DFT results

amorphous gallium-zinc oxide (1:2 Ga:Zn), Zn atom (bonded to 4 O; 2.21 Å from the defect) at an O vacancy (charge +2; the missing O was bonded to 4 Zn; nearest metals Zn at 2.2 Å, Zn at 2.6 Å, Zn at 3.0 Å, Ga at 3.1 Å and Zn at 3.2 Å)
functional: HSE06 on r²SCAN geometries
remark: such values missed their lab check; a learned potential made the glass
electric quadrupole interaction constant C_Q(⁶⁷Zn): -21.6 MHz

non-crystalline In–Ga–Zn oxide with [In]:[Ga]:[Zn] = 5:1:3, Zn atom (bonded to 4 O; 3.20 Å from the defect) at an O vacancy holding one H (charge +1; as H on metal; the missing O was bonded to 2 In and 1 Zn; nearest metals In at 2.1 Å, In at 2.1 Å, Zn at 2.2 Å, In at 3.2 Å and Zn at 3.2 Å)
functional: HSE06 on r²SCAN geometries
remark: such values missed their lab check; a learned potential made the glass
electric quadrupole interaction constant C_Q(⁶⁷Zn): -17.2 MHz

low-density amorphous InGaZnO4 (4.75 g/cm³), Zn atom (with a share of the trapped electrons; neighbours O at 1.87 and 1.93 Å; nearest metal In at 2.57 Å; 2.35 Å from the defect) at an O vacancy (charge 0; the missing O was bonded to 1 In, 1 Ga and 2 Zn; nearest metals Zn at 2.1 Å, Ga at 2.2 Å, In at 2.3 Å, Zn at 2.4 Å and Zn at 3.0 Å)
functional: LAK on r²SCAN geometries
remark: such values missed their lab check; a learned potential made the glass
electric quadrupole interaction constant C_Q(⁶⁷Zn): 47.3 MHz
electric-field-gradient (EFG) asymmetry η: 0.47

non-crystalline In–Ga–Zn oxide with [In]:[Ga]:[Zn] = 1:3:6, Zn atom (bonded to 4 O; 2.96 Å from the defect) at an O vacancy (charge 0; the missing O was bonded to 1 In and 2 Zn; nearest metals Zn at 1.6 Å, Zn at 1.7 Å, In at 1.9 Å, Zn at 3.0 Å and Zn at 3.0 Å)
functional: HSE06 on r²SCAN geometries
remark: such values missed their lab check; a learned potential made the glass
electric quadrupole interaction constant C_Q(⁶⁷Zn): -19.0 MHz

amorphous In-Ga-Zn oxide (In:Ga:Zn = 3:1:2), Zn atom (bonded to 4 O; to 5 O without the defect; 2.20 Å from the defect) at an O vacancy (charge +2; the missing O was bonded to 1 In and 3 Zn; nearest metals Zn at 2.2 Å, In at 2.3 Å, Zn at 2.5 Å, Zn at 2.5 Å and Zn at 3.4 Å)
functional: LAK on r²SCAN geometries
remark: such values missed their lab check; a learned potential made the glass
electric quadrupole interaction constant C_Q(⁶⁷Zn): 25.9 MHz

amorphous indium-zinc oxide (1:1 In:Zn), Zn atom (bonded to 4 O at 1.87 to 2.09 Å), defect-free, quenched sample 4
functional: LAK on r²SCAN geometries
remark: such values missed their lab check; a learned potential made the glass
electric quadrupole interaction constant C_Q(⁶⁷Zn): 29.1 MHz

amorphous In-Ga-Zn oxide (In:Ga:Zn = 1:2:1), Zn atom (bonded to 4 O; 3.75 Å from the defect) at an O vacancy holding one H (charge -1; as H on metal; the missing O was bonded to 1 In, 1 Ga and 1 Zn; nearest metals Ga at 1.7 Å, In at 2.1 Å, Zn at 2.5 Å, Ga at 2.9 Å and Ga at 3.1 Å)
functional: r2SCAN
remark: such values missed their lab check; a learned potential made the glass; it may ionize in a larger cell; metals trap two of the electrons, and in HSE06 such forms are almost never as stable as charge +1
electric quadrupole interaction constant C_Q(⁶⁷Zn): 24.3 MHz
electric-field-gradient (EFG) asymmetry η: 0.80

amorphous indium-zinc oxide (1:3 In:Zn), Zn atom (bonded to 4 O at 1.92 to 1.99 Å), defect-free, quenched sample 3
functional: r²SCAN with semicore states
remark: such values missed their lab check; a learned potential made the glass
electric quadrupole interaction constant C_Q(⁶⁷Zn): -15.2 MHz

non-crystalline In–Ga–Zn oxide with [In]:[Ga]:[Zn] = 1:1:4, Zn atom (bonded to 4 O; 3.59 Å from the defect) at an O vacancy holding two H (charge 0; as two H on metals; the missing O was bonded to 4 Zn; nearest metals Zn at 1.9 Å, Zn at 2.0 Å, Zn at 2.1 Å, Zn at 2.1 Å and Zn at 3.7 Å)
functional: r2SCAN
remark: such values missed their lab check; a learned potential made the glass; includes a lasting rearrangement of the glass
electric quadrupole interaction constant C_Q(⁶⁷Zn): 16.3 MHz
electric-field-gradient (EFG) asymmetry η: 0.44

non-crystalline In–Ga–Zn oxide with [In]:[Ga]:[Zn] = 4:2:3, Zn atom (bonded to 4 O; 2.50 Å from the defect) at interstitial H (charge +1; as a hydroxyl; nearest metals Zn at 2.4 Å, In at 2.5 Å, Zn at 2.5 Å, In at 2.6 Å and In at 2.6 Å)
functional: HSE06 on r²SCAN geometries
remark: such values missed their lab check; a learned potential made the glass
electric quadrupole interaction constant C_Q(⁶⁷Zn): 16.8 MHz

non-crystalline In–Ga–Zn oxide with [In]:[Ga]:[Zn] = 2:1:2, Zn atom (bonded to 4 O; 3.71 Å from the defect) at interstitial H (charge -1; as a hydroxyl; nearest metals Zn at 2.3 Å, Ga at 2.5 Å, Ga at 2.5 Å, Zn at 2.6 Å and Zn at 2.8 Å)
functional: LAK on r²SCAN geometries
remark: such values missed their lab check; a learned potential made the glass; metals trap two of the electrons, and in HSE06 such forms are almost never as stable as charge +1
electric quadrupole interaction constant C_Q(⁶⁷Zn): 11.3 MHz

amorphous indium-zinc oxide (1:2 In:Zn), Zn atom (bonded to 3 O at 1.90 to 1.92 Å), defect-free, quenched sample 2
functional: r2SCAN
remark: such values missed their lab check; a learned potential made the glass
electric quadrupole interaction constant C_Q(⁶⁷Zn): 53.0 MHz
electric-field-gradient (EFG) asymmetry η: 0.16

non-crystalline In–Ga–Zn oxide with [In]:[Ga]:[Zn] = 1:1:2, Zn atom (bonded to 4 O; 2.75 Å from the defect) at an O vacancy (charge +2; the missing O was bonded to 1 In, 1 Ga and 2 Zn; nearest metals Zn at 2.4 Å, In at 2.5 Å, Zn at 2.7 Å, Zn at 2.9 Å and Ga at 3.0 Å)
functional: HSE06 on r²SCAN geometries
remark: such values missed their lab check; a learned potential made the glass; includes a lasting rearrangement of the glass
electric quadrupole interaction constant C_Q(⁶⁷Zn): 36.0 MHz

non-crystalline In–Ga–Zn oxide with [In]:[Ga]:[Zn] = 2:1:3, Zn atom (bonded to 4 O and 1 H; to 4 O without the defect; 1.86 Å from the defect) at interstitial H (charge -1; as H on metal; nearest metals Zn at 1.6 Å, Zn at 1.9 Å, Zn at 2.8 Å, Zn at 3.0 Å and In at 3.1 Å)
functional: LAK on r²SCAN geometries
remark: such values missed their lab check; a learned potential made the glass; the structure isn't a minimum in HSE06; usually not the lowest form at this charge
electric quadrupole interaction constant C_Q(⁶⁷Zn): -18.1 MHz

amorphous In-Ga-Zn oxide (In:Ga:Zn = 3:2:1), Zn atom (bonded to 4 O at 1.90 to 2.08 Å), defect-free, quenched sample 1
functional: r2SCAN
remark: such values missed their lab check; a learned potential made the glass
electric quadrupole interaction constant C_Q(⁶⁷Zn): 21.2 MHz
electric-field-gradient (EFG) asymmetry η: 0.42

amorphous gallium-zinc oxide (1:1 Ga:Zn), Zn atom (bonded to 4 O; 3.80 Å from the defect) at an O vacancy (charge 0; the missing O was bonded to 2 Ga and 2 Zn; nearest metals Zn at 1.7 Å, Ga at 1.8 Å, Ga at 1.8 Å, Zn at 2.6 Å and Zn at 3.1 Å)
functional: r2SCAN
remark: such values missed their lab check; a learned potential made the glass
electric quadrupole interaction constant C_Q(⁶⁷Zn): -17.9 MHz
electric-field-gradient (EFG) asymmetry η: 0.39

amorphous In-Ga-Zn oxide (In:Ga:Zn = 2:2:1), Zn atom (neighbours O at 1.88, 2.01 and 2.14 Å; H at 1.61 Å; nearest metal In at 3.27 Å; 1.61 Å from the defect) at interstitial H (charge -1; as H on metal; nearest metals Zn at 1.6 Å, In at 2.1 Å, Ga at 2.7 Å, In at 2.8 Å and In at 3.3 Å)
functional: HSE06 on r²SCAN geometries
remark: such values missed their lab check; a learned potential made the glass; usually not the lowest form at this charge; includes a lasting rearrangement of the glass
electric quadrupole interaction constant C_Q(⁶⁷Zn): -28.4 MHz
electric-field-gradient (EFG) asymmetry η: 0.65

non-crystalline In–Ga–Zn oxide with [In]:[Ga]:[Zn] = 5:1:6, Zn atom (bonded to 3 O; to 4 O without the defect; 3.55 Å from the defect) at an O vacancy holding one H (charge +1; as H on metal; the missing O was bonded to 2 In and 2 Zn; nearest metals Zn at 2.0 Å, In at 2.2 Å, Zn at 2.2 Å, In at 2.3 Å and Ga at 3.7 Å)
functional: HSE06 on r²SCAN geometries
remark: such values missed their lab check; a learned potential made the glass
electric quadrupole interaction constant C_Q(⁶⁷Zn): 51.3 MHz

non-crystalline In–Ga–Zn oxide with [In]:[Ga]:[Zn] = 1:4:1, Zn atom (bonded to 5 O at 1.91 to 2.41 Å), defect-free, quenched sample 1
functional: HSE06 on r²SCAN geometries
remark: such values missed their lab check; a learned potential made the glass; the sign means little, as η is near 1
electric quadrupole interaction constant C_Q(⁶⁷Zn): -24.8 MHz

amorphous indium-zinc oxide (1:5 In:Zn), Zn atom (bonded to 5 O at 2.01 to 2.15 Å), defect-free, quenched sample 2
functional: r2SCAN
remark: such values missed their lab check; a learned potential made the glass
electric quadrupole interaction constant C_Q(⁶⁷Zn): 16.2 MHz
electric-field-gradient (EFG) asymmetry η: 0.84

amorphous gallium-zinc oxide (1:5 Ga:Zn), Zn atom (bonded to 4 O; 3.44 Å from the defect) at an O vacancy (charge 0; the missing O was bonded to 4 Zn; nearest metals Zn at 1.5 Å, Zn at 1.7 Å, Zn at 2.0 Å, Zn at 2.1 Å and Zn at 2.8 Å)
functional: r2SCAN
remark: such values missed their lab check; a learned potential made the glass
electric quadrupole interaction constant C_Q(⁶⁷Zn): 18.7 MHz
electric-field-gradient (EFG) asymmetry η: 0.64